First-principles data

| Formula | Symmetry | Case | Theory | Remark | Result |
|---|---|---|---|---|---|
| OH-terminated amorphous SiO2 (4.1 OH nm⁻²) | - | reaction O-H* + MoO2Cl2 → O-MoO2Cl* + HCl at a full inhibitor layer of bis(dimethylamino)dimethylsilane (bound by SiMe2(NMe2)2 + H* → SiC4H12N* + C2H7N; 2.1 per nm²), less one molecule per cell,, in-plane cell area 1.45 nm², pressure of the gas 10 Pa | transition-state theory on rev-vdW-DF2//r2SCAN+rVV10 | not checked against measurements; a higher saddle may lie on the way; an unconfirmed saddle; one patch of a glass that a learned potential made; the reference layer relaxed to a lower form; the slab has a lower form; with estimated vibrations | kB T² d ln k/dT for the reaction from the adsorbed state at 400 °C 0.84 eV; log10 of the surface reaction rate constant relative to the adsorbed state, k in s⁻¹, T = 400 °C 6.9; log10 kr (reverse reaction, kr in s⁻¹) at 400 °C 11.5; log10 of the reaction probability per surface collision at 400 °C -6.8 |
| bare Ru(0001) | - | TiCl4 adsorbed on a full inhibitor layer of acetic acid (bound by AcOH → C2H3O2* + ½ H2; 7.6 per nm²), 1.57 nm² cell | r2SCAN+rVV10 | the adsorbed precursor is ionized, so this holds only at about one per cell | d_min(Cl_molecule–H_inhibitor) 2.97 Å; height of the precursor Ti atom above the topmost heavy atom of the undisturbed layer 3.7 Å; net charge of the adsorbed molecule by Bader charge analysis -0.41 e |
| amorphous In-Ga-Zn-O (In:Ga:Zn = 3:1:2) | - | O atom (bonded to 2 In, 1 Ga and 1 Zn; to 2 In and 1 Ga without the defect; 2.41 Å from the defect) at an O vacancy holding one H (charge -1; as H on metal; the missing O was bonded to 2 In, 1 Ga and 1 Zn; nearest metals Ga at 1.9 Å, Zn at 1.9 Å, In at 2.1 Å, In at 2.3 Å and In at 3.7 Å) | HSE06 on r2SCAN geometries | such values missed their lab check; a learned potential made the glass; metals trap two of the electrons, and in HSE06 such forms are almost never as stable as charge +1 | oxygen-17 quadrupolar coupling C_Q 4.12 MHz |
| cubic magnesium monoxide (MgO) | Fm-3m, No. 225 | Mg recoil, 184-atom cell, T = 0 K, struck atom bound to 6 O atoms, initial momentum tilted about 3° from [211] and 37° from the direction of a bonding partner, O atom 3.5 Å forward along the recoil axis at a lateral offset of 1.1 Å | r2SCAN molecular dynamics | - | maximum PKA displacement at a recoil energy of 35.7 eV 2.53 Å; maximum PKA displacement at a recoil energy of 42.8 eV 2.79 Å; maximum PKA displacement at a recoil energy of 51.4 eV 3.28 Å; maximum PKA displacement at a recoil energy of 56.3 eV 3.59 Å; maximum PKA displacement at a recoil energy of 61.6 eV 3.87 Å |
| fully strained (unrelaxed in-plane) epitaxial Co layer on Ir(110) | - | 2 ML film | r2SCAN+rVV10 | - | surface work function 4.36 eV; shortest distance between the first layer and substrate Ir atoms 2.69 Å; average Bader charge of the first-layer atoms 0.24 e; top-layer spin magnetic moment per atom (Hirshfeld, absolute value) 2.00 μB; d-band center of the top layer relative to the Fermi level -1.75 eV |
| isolated Cu adatom on one pseudomorphic Cu layer grown on Co(0001) | - | - | transition-state theory on r2SCAN+rVV10 with RPBE's prefactor | not checked against measurements; the added element's arrangement is assumed; only a scale, as the barrier is under 3 kT | single-path hopping rate in the most favourable direction at 25 °C 3e+11 s⁻¹; single-path hopping rate in the most favourable direction at 100 °C 4.2e+11 s⁻¹; single-path hopping rate in the most favourable direction at 250 °C 6.3e+11 s⁻¹; single-path hopping rate in the most favourable direction at 400 °C 7.9e+11 s⁻¹ |
| TiN (100), bare | - | reaction [C2H5O]* + Mo(PhEt)2 → [C2H5O]Mo(PhEt)* + PhEt (Mo(PhEt)2 = bis(ethylbenzene)molybdenum) at a full inhibitor layer of ethanol (bound by EtOH → C2H5O* + ½ H2; 6.7 per nm²), less one molecule per cell,, in-plane cell area 1.78 nm², pressure of the gas 10 Pa | transition-state theory on r2SCAN+rVV10 | not checked against measurements; an unconfirmed saddle; the separated products may be too high; with estimated vibrations | log10 of the net rate per site in s⁻¹ at 150 °C, ignoring competing reactions -21.2; log10 of the net rate per site in s⁻¹ at 250 °C, ignoring competing reactions -17.5; log10 of the net rate per site in s⁻¹ at 350 °C, ignoring competing reactions -14.9 |
| amorphous In-Ga-Zn-O (In:Ga:Zn = 4:2:3) | - | Zn atom (bonded to 5 O; 2.22 Å from the defect) at interstitial H (charge -1; as a hydroxyl; nearest metals Ga at 2.2 Å, Zn at 2.2 Å, Ga at 2.5 Å, Zn at 2.6 Å and In at 3.1 Å) | LAK on r2SCAN geometries | such values missed their lab check; a learned potential made the glass; metals trap two of the electrons, and in HSE06 such forms are almost never as stable as charge +1; includes a lasting rearrangement of the glass | C_Q (e²qQ/h) of ⁶⁷Zn 27.1 MHz |
| 3C-SiC | F-43m | Ag migration by the interstitial mechanism, path: the lowest for long-range travel, charge +1 | PBEsol | a rival form or path lies close; not checked against measurements | lowest principal component of the activation elastic dipole tensor, transition state minus the orientation average of the ground state (positive if the crystal expands) -12.1 eV; intermediate principal component of the activation elastic dipole, saddle point minus orientation-averaged ground state (positive if it expands the crystal) -5.3 eV; ΔP_max, largest principal elastic dipole of the transition state after subtracting the orientation-averaged ground-state dipole (positive for dilatation of the crystal) 19.0 eV |
| bare Mo(110) | - | N atom (bonded to 3 Si, and to Mo of the surface) of intact adsorbed trisilylamine, coverage 0.89 per nm² | r2SCAN on r2SCAN+rVV10 geometries | partly dissociated, with a bond stretched by over 18%; at best metastable, as a reacted form is lower | ground-state Bader charge of N -2.19 e; Q_Bader of N (final state, incl. core-hole charge) -1.73 e; ΔN_Bader of the adsorbate (core-hole state minus ground state, overestimates charge transfer) 0.91 |
| bixbyite-structured Y2O3 (111) surface without adsorbates | - | etch step HBr(g) → Br (on 3 Y) + H (on 1 O) (HBr splitting its H-Br bond, starting over Y and O), periodic slab with a lateral area of 1.94 nm² | r2SCAN+rVV10 | - | vacuum-aligned HOMO level of the starting slab -5.72 eV; lowest unoccupied level of the slab relative to the vacuum level before reaction -2.22 eV; shift in the cell's outward dipole moment in the adsorbed-product state, referenced to the surface before the step -0.11 e Å |
| clean GaN(10-10) slab | - | C atom (in C2H6N; bonded to 3 H and N; one of 2 alike) of the adsorbed product of the step SiMe3(NMe2) → SiMe3* + NMe2*, adsorbate coverage of 1.01 per nm² | r2SCAN ΔSCF on r2SCAN+rVV10 geometries | not checked against measurements; the product may have lower forms | C 1s core-level shift (CLS) from the C site with 3 H and one N as nearest neighbors in an isolated DMATMS molecule -1.28 eV; C 1s BE shift (initial-state only, vs. C bound to 3 H and N in TMSDMA gas) 0.22 eV; electronic relaxation component of the C 1s core-electron binding energy (CEBE) shift from C coordinated by 3 H and one N in gas-phase N,N-dimethyltrimethylsilylamine -1.50 eV |